Compound, Symmetry, Case, Functional, Remark, Result
3-layer stack of α-In2Se3-type In2S3 (fourfold side down) in AbBcA BaAcB AbBcA stacking, -, "stacking sequence read from the bottom up, capital letters denote anions", r2SCAN+rVV10, not checked against measurements, absolute value of the vacuum potential step across an isolated α-In2Se3-type In2S3 layer held at this lattice 1.64 V
N dangling bond (backed by two Si) with added F near the interface of Si3N4 on the polar faces of GaN, -, depth 2.7 Å in a-Si3N4 from interface 1 with the Ga face (0001) of GaN, DFT-r2SCAN, one site in one model; shallow levels aren't counted; a lower structure may be missing; the passivant doesn't stay bonded at the defect; the defect moves or rebonds away from this site, stable charge state q at EF = EV (GaN) 0.00 e; stable charge state for the Fermi level at the GaN conduction band minimum -2 e
aqueous oxidation of the Si-H bond of Si-H on the dimer of a nine-atom cage cut from Si(100) and capped with H (a cluster model of silicon) by H2SO5, -, one-step oxidation by 1 molar preassociated etchant with 3 added explicit waters, ωB97M-V/C-PCM//B3LYP-D4, "this method missed its lab check; probably too high, as this functional overestimates saddles with a long O-O bond", "Gibbs energy of the transition state relative to the separated reactants (Si-O forms, H-O forms, Si-H breaks, O-O breaks and H transfer, 25 °C) 146.1 kJ mol⁻¹"
wurtzite GaN, "P63mc, #186", "Li_{Ga}-Be_{i}, charge-state-specific ground-state geometry", HSEsol, not checked against measurements, "defect relaxation volume in charge state +1 at EF = E_VBM 2.2 Å3; relaxation volume for q = +1, EF at the CBM 8.1 Å3; strain derivative of the defect formation energy, dE_f/dε, for biaxial tension in the (001) plane, q = +1, EF at the VBM -75 meV/%; strain sensitivity of the defect formation energy under [100] uniaxial tensile stress, signed minimum over orientations (q = +1, Fermi level at VBM) -43 meV/%; max ∂E_form/∂ε for [100] uniaxial stress, tension positive, maximum taken over orientations, charge state q = +1, εF = VBM 11 meV/%"
the aqueous cleavage of the Si-Si bond of SiH2(SiH3)-SiH3 (a cluster model of silicon) by HF2⁻, -, "6 further explicit waters, etchant at 1 mol/L, an alternative to the lowest path found, direct path with no adduct", r2SCAN-D4/SMD//B3LYP-D4, "this method missed its lab check; rough, as a constrained structure stands in for a saddle", maximum Gibbs energy rise from the reactants or any minimum to a later transition state at 25 °C 119.6 kJ mol⁻¹
"acetylacetone (enol) adsorbed on hydroxylated α-Al2O3(1-102), with 4.1 terminal OH and 4.1 bridging OH per nm²", -, "coverage 0.82 per nm², reacted: split into C5H7O2 (on Al) and H (on O), 1 O-H bond opened", ωB97M-V//r2SCAN+rVV10, not checked against measurements; other products may be lower, "energy of reactive adsorption from the gas phase, negative for exothermic adsorption -1.93 eV"
"fluorinated wurtzite ZnO(10-10), with 11.9 F per nm²", -, "Xe atom (in FXe; bonded to F, and to O of the surface) of reacted XeF2 (split into FXe (on O) and F (on Zn)), coverage 0.75 per nm²", PBEsol ΔSCF on r2SCAN+rVV10 geometries, "its lab check passed, but had no case like this; the surface is metastable, as it has a lower form; other products may be lower; less sure, as electrons probably drifted into a level that the hole pulls down", "Xe 3d5/2 binding energy (referenced to the vacuum level of the adsorbate-free surface, calibrated to one measured line) 677.77 eV"
cyclo[CCHCHCHCH]_ad + O_ad → cyclo[CCCHCHCH]_ad + OH_ad on the (100) surface of Rh, -, -, r2SCAN+rVV10//rev-vdW-DF2, not checked against measurements, reaction energy with each species adsorbed separately 0.06 eV
wurtzite AlN with Ca on 16.7% of the cation sites and Hf on 16.7% of the cation sites, -, "(0001) film at -3% biaxial strain, one quasi-random Al32Ca8Hf8N48 cell, uniform polarization reversal through the layered hexagonal structure", r2SCAN+rVV10, not checked against measurements, "energy of the switched state relative to the initial state, with the dopant sites unchanged -15.4 meV per formula unit; c-axis spontaneous polarization, half the polarization change on switching 129.2 μC cm⁻²"
Se-substituted tetragonal ZrO2 (P42/nmc) with Se on 3.12% of the anion sites, -, "variable-cell relaxation to zero stress, Zr32O62Se2 supercell", DFT (LDA), "not checked against measurements; the tetragonal cell is distorted, and is tetragonal only on average", shortest cell edge in the pseudocubic setting 5.089 angstrom; intermediate pseudo-cubic cell parameter 5.103 angstrom; largest of the three pseudocubic cell lengths 5.204 angstrom
monoclinic ZrO2, P21/c, "La on Zr's site, net spin 1 μB at charge 0 and 0 μB at charge -1", DFT-r2SCAN, the same atoms are lower as another defect; the host also self-traps holes; such energies were too low in their lab check, vertical hole photoionization energy of the defect in charge state 0 1.37 eV
(101) face of alpha-cristobalite SiO2 carrying 4.9 hydroxyls per square nanometre as single silanols, -, "Si atom (in C4H12NO3Si; bonded to 2 H and N, and to O of the surface) of the adsorbed product of the step O-SiH2(NEt2)* + O3 → O-SiH2(NEtCHMe-OOOH)* (earlier: SiH2(NEt2)2 binds at O-H and loses NEt2 as HNEt2), surface coverage 0.61 nm⁻²", r2SCAN ΔSCF on r2SCAN+rVV10 geometries, "its lab check passed, but had no case like this; the product may have lower forms", "Si 2p3/2 binding energy (referenced to the vacuum level of the adsorbate-free surface, calibrated to one measured line) 107.25 eV; Si 2p3/2 chemical shift referenced to the substrate's own Si 2p3/2 line -1.39 eV; Si 2p3/2 BE shift from the substrate line (initial-state part only) -1.19 eV; core-hole screening contribution to the Si 2p3/2 BE shift relative to the substrate signal -0.20 eV"
Mn in fcc Cu (at the Σ5 (001) twist GB), -, "substitutional (Cu replaced), solute loading 1.56 atoms per nm²", LDA + Landauer transport, the same calculation in r2SCAN missed its lab check on pure metals' clean boundaries; what a magnetic solute adds depends strongly on the functional; may not be converged, change in specific resistance relative to the clean grain boundary 0.066 fΩ m²; RA 0.226 fΩ m²; average reflection probability R 20.1 %; Landauer–Büttiker conductance per unit area 0.8878 ×10¹⁵ S/m²
amorphous In-Ga oxide (In:Ga = 1:5), -, "O atom (bonded to 3 Ga; 2.68 Å from the defect) (the higher in coupling of 2 such) at an O vacancy holding two H (charge 0; as two H on metals; the missing O was bonded to 3 Ga; nearest metals Ga at 1.9 Å, Ga at 2.0 Å, Ga at 2.1 Å, Ga at 3.7 Å and Ga at 3.9 Å)", LAK on r2SCAN geometries, such values missed their lab check; a learned potential made the glass, ¹⁷O quadrupole coupling constant (C_Q) 4.85 MHz
Hf on Mo's site beside an adatom of H in free-standing monolayer 2H-MoTe2, -, -, r2SCAN+rVV10 with spin–orbit coupling, the same atoms are lower as another defect; such values missed their lab check, charge-state transition level (0/-) referenced to the VBM 0.37 eV; charge-state transition level (0/-) under the CBM 0.67 eV; ε(0/-1) vs. vacuum -4.58 eV
4H-SiC(0001) with each top-layer Si atom saturated by one H, -, "recoil ejection of C from the surface, kick 50° from the outward normal at a random open azimuth to the C atom with 4 C-Si bonds to the surface, 2.10 Å below the highest atom, 0.98 nm² cell at 0 K, single trajectory after a 21.06 eV recoil", r2SCAN molecular dynamics, -, attractive force drawing C back to the surface after 47.19 fs 1.22 eV/Å; attractive force drawing C back to the surface after 56.82 fs 0.74 eV/Å; attractive force drawing C back to the surface after 68.33 fs 0.43 eV/Å; attractive force drawing C back to the surface after 80.17 fs 0.25 eV/Å
near-interface O interstitial in HfO2/Si(001), -, "0.6 Å into the Si from interface 1, the upper (001) face of Si against HfO2, bonded to 2 Si at charge 0, bonded to 1 Hf + 1 Si at charge -2", HISS, one site in one model; shallow levels aren't counted, stable charge q for EV ≤ EF ≤ EC of Si 0.00 e
bixbyite Y2O3, -, "Sb_{Y}, charge -3, spin 1/2, on the Y site with 6 O at a mean 2.28 Å, about C2 symmetry, nucleus: Sb with 2 O at 2.15 to 2.16 Å, part of the defect and with the most spin", DFT-HSE06, this charge is never the stable one; the isotropic part lacks core polarization, A_iso(¹²¹Sb) -436 MHz; b(¹²¹Sb) (hyperfine convention A∥ = a + 2b) 408 MHz
monoclinic HfO2, -, "F_{O}-Sc_{Hf}, charge 0, on the O site with 3 Hf at 2.04 to 2.14 Å, atom: Sc with 6 O at 2.05 to 2.31 Å and 1 F at 2.19 Å, part of the defect", PBEsol ΔSCF on r2SCAN geometries, "such values missed their lab check, which had only other elements", Sc 2p BE shift referenced to the scandium-on-hafnium defect with charge -1 0.50 eV
beta-gallium oxide, "C2/m, monoclinic", "technetium on the gallium site, charge +1, spin 3/2, on the Ga site with 6 O at a mean 2.00 Å, about Cs symmetry, nucleus: Ga with 4 O at 1.82 to 1.86 Å, 3.38 Å from the atom with the most spin, mean of 2 alike, the higher in isotropic coupling's size of 2 such", r2SCAN on HSE06 geometries, the isotropic part lacks core polarization; in a test radical the isotropic part was over 25% off the all-electron value, ⁶⁹Ga isotropic hyperfine coupling 20.3 MHz; dipolar hyperfine coupling T(⁶⁹Ga) (A∥ = A_iso + 2T) 1.31 MHz
ZnO in the NaCl (B1) structure containing 16.7% lithium and 16.7% yttrium on the metal sites, -, "fully relaxed, single Zn32Li8Y8O48 SQS", HSE06 on r2SCAN+rVV10 geometries, the same calculation in r2SCAN+rVV10 missed its lab check, energy above the wurtzite phase 82.4 meV per formula unit
"MoCl5 on Si0.5Ge0.5(100) with mixed Si–Ge dimers, OH on the Si end and H on the Ge end, on alternate sides of the row", -, "not dissociated, surface concentration 0.82E14 cm-2", r2SCAN+rVV10, "the gap nearly closes, so it's sensitive to the cell and method; one random arrangement of the alloy", net atoms-in-molecules (Bader) charge on the adsorbate -0.69 e; change in vacuum level on adsorption 1.48 eV; absolute net spin population of the adsorbate from Hirshfeld analysis 1.66 Bohr magnetons
F elimination from adsorbed SiFI3 to adsorbed SiI3 on Si-terminated ZrSi2(021) (lattice axes c < a < b), -, -, harmonic transition-state theory on RPBE//rev-vdW-DF2, "the path may rise further; only an estimate, as no saddle converged; further bonds break past the saddle; the reactant is unbound in this method, so this means little", log10(kf/s⁻¹) at 200 °C 11.5; log10(kf/s⁻¹) at 300 °C 11.6; log10(kf/s⁻¹) at 400 °C 11.7
"OH/H-terminated Si(100)-(2×1) (one of each per dimer, all OH on the same side of the dimer row)", -, "C atom (in a molecule with no bond to the surface; bonded to H and 2 C; one of 4 alike) of intact adsorbed benzotriazole, surface coverage 0.85 nm⁻²", PBEsol ΔSCF on r2SCAN+rVV10 geometries, "not checked against measurements; the surface is metastable, as it has a lower form", "core-level C 1s binding-energy shift (relative to C bonded to H and 2 C in gaseous benzotriazole, a mean over 4 such atoms) -0.67 eV"